PBE gives a (001) slab of Ni$_{3}$Sn$_{2}$Sb$_{2}$ (C2/m) (slab thickness = 15.5 Å) a WF of 4.2 eV.
RPBE predicts that Ga$_{4}$As$_{3}$N (P-43m) has a mean atomic volume of 21 A^3/atom.
PBEsol gives the (110) surface of Ta (Im-3m) (18.8 Å film) a density of states within about 0.2 eV of the Fermi energy of 1.358 states/eV per atom.
PET-OMAD-S (machine-learned potential) predicts that GaAlPSb (P3m1) has a G$_{VRH}$ of 29.25 GPa, a Young's modulus (Voigt–Reuss–Hill average) of 75.48 GPa, a C$_{11}$ of 97.09 GPa, a C$_{12}$ of 43.76 GPa, a C$_{13}$ of 32.43 GPa and a C$_{33}$ of 130.2 GPa.
PBEsol gives a neutral V-on-Nb antisite (site 1 of 2) in TaNb3V2C6 (C2/m) (36-atom cell) an average nearest-neighbor outward relaxation at the defect site of -0.049 angstrom and a displacement d$_{max}$ of the most displaced host atom of 0.055 angstrom.
HSE06@PBE gives a (010) slab of GaAl$_{2}$As$_{3}$ (Imm2) (slab thickness = 6.1 Å) a computed E$_{g}$^dir of 1.406 eV.
HSE06@PBE gives a sheet of Mo3SeS5 (Cm) (1 layer) a computed band-gap energy of 2.3 eV.
MS2 predicts that a (010) slab of Al$_{6}$As$_{3}$SbP$_{2}$ (Cm) (slab thickness = 18.1 Å) (remark: doubtful: it includes the strain energy of another functional's geometry) has a γ$_{surf}$ of 1.0 J/m².
PBE predicts that InGa$_{3}$O$_{6}$ (R3) has a volumetric mass density of 6.436 g/cc, an average distance from each atom to its closest neighbor of 1.978 angstrom, a lattice constant a of 5.197 angstrom, a c lattice constant of 13.90 angstrom, an average distance between In and its 6 nearest neighbours of 2.201 angstrom and an average distance between Ga and its 6 nearest neighbours of 2.044 angstrom.
PBEsol predicts that a neutral silicon vacancy in SnSiGe$_{2}$ (P-4m2) (calculated in a cell of 32 atoms) has a computed electronic gap between occupied and empty levels of 0.000 eV.
PBE+D3(BJ) predicts that neutral interstitial selenium in Pt$_{2}$Se$_{3}$Te (P-3m1) (36-site supercell, all Δμ = 0 relative to the elemental phases) has a defect formation enthalpy ΔH$_{f}$ of 2.4 eV.
PET-OMat-S (machine-learned potential) gives Ge$_{2}$BiSb$_{3}$Te$_{5}$Se$_{3}$ (Cm) an E$_{form}$ of -0.1 eV/atom.
PBE predicts that a (11-20) slab of Ga$_{2}$NP (P3m1) (slab thickness = 3.6 Å) has an electron affinity χ of 3.2 eV.
PBEsol predicts that a (110) thin film of InP (thickness ≈ 8 Å, As substituted for the outermost P) has a computed E$_{g}$^dir of 1.089 eV.
WC gives the (100) surface of TiCrO4 (Pmn21) (7.3 Å film) (remark: doubtful: it includes the strain energy of another functional's geometry) a γ$_{surf}$ of 1.4 J/m².
PBE predicts that a (001) slab of rock-salt NaCl (Fm-3m) (slab thickness = 11.2 Å) has a computed E$_{g}$^dir of 5.098 eV. As measured, bulk NaCl (NaCl type, Fm-3m) has a band gap of 8.5 eV.
rVV10 gives a sheet of β-MgCl2 (P-3m1) (1 layer) an electron affinity χ of 2.3 eV.
mBJ gives BaSrPb$_{2}$S$_{4}$O$_{16}$ (Pm) a computed band-gap energy of 6.2 eV.
PBE predicts that the (100) surface of HfIrSi2 (Pmn21) (4.0 Å film) has a density of states within about 0.2 eV of the Fermi energy of 0.623 states/eV per atom.
LAK predicts that Ge$_{3}$Sn (P-4m2) has a density of states within about 0.4 eV of the Fermi energy of 0.031 states/eV per atom.
PBE gives NaGeSiN$_{3}$ (Cm) a direction-averaged hole mass m$_{h}$ (harmonic mean) of 1.561 mₑ, a G$_{VRH}$ of 94.94 GPa, a Young's modulus (Voigt–Reuss–Hill average) of 238.0 GPa, a Voigt-Reuss-Hill Poisson ratio ν$_{VRH}$ of 0.253, a v$_{L}$ (polycrystal) of 8.551 km/s and a speed of sound (shear waves, polycrystal) of 4.915 km/s.
PBE gives the (100) surface of WTiO4 (I-4m2) (5.9 Å film) an average distance from each atom to its closest neighbor of 1.872 angstrom, a film thickness t from the outermost nuclear positions of 5.955 angstrom and a shortest interatomic distance d$_{min}$ of 1.718 angstrom.
r2SCAN predicts that hcp Co has a magnetic moment per atom of 1.7 μB/atom. As measured, it has a saturation moment per atom of 1.72 μB (from saturation magnetisation).
PBEsol gives a lanthanum-on-barium substitution in Ba$_{2}$ZrTiO$_{6}$ (Fm-3m) (substitution level 1/8) a lattice constant a of 8.130 angstrom, an average distance from the impurity site to the 12 nearest atoms of 2.788 angstrom and a relative change in mean atomic volume of -0.593 %.
SevenNet-0+D3(BJ) (machine-learned potential) gives a (100) slab of HInO$_{2}$ (Pmn2$_{1}$) (slab thickness = 4.9 Å) a γ$_{surf}$ of 1.5 J/m².
r2SCAN predicts that a (100) slab of Pd$_{2}$Au$_{3}$Ag (C2/m) (slab thickness = 11.6 Å) has a WF of 5.1 eV.
r2SCAN gives an isolated sheet of Si$_{2}$AsP an electron affinity χ of 3.8 eV.
PBE gives AlIn$_{5}$P$_{3}$As$_{3}$ (Cm) an energy of mixing ΔE$_{mix}$ (reference states: In$_{2}$PAs and Al$_{2}$PAs, both in space group Cm) of 16.56 meV atom⁻¹.
PBEsol gives a (110) thin film of Zr$_{2}$PdZn (thickness ≈ 10 Å, Au substituted for the outermost Pd) a WF of 4.4 eV.
LDA predicts that a (100) slab of BaCu$_{2}$As$_{2}$ (I4/mmm) (slab thickness = 10.5 Å) has a WF of 4.1 eV.
PBEsol predicts that a tellurium-on-sulfur substitution in PtSnS (P2$_{1}$3) (substitution level 1/8) has a lattice constant a of 6.165 angstrom, an average distance from the impurity site to the 4 nearest atoms of 2.637 angstrom and a relative change in mean atomic volume of 2.721 %.
r²SCAN0 gives Cs$_{2}$Nb$_{2}$I$_{3}$Br$_{3}$ (Amm2) a computed max. energy gap near E$_{F}$ of 2.407 eV and a computed electronic gap between occupied and empty levels of 2.407 eV.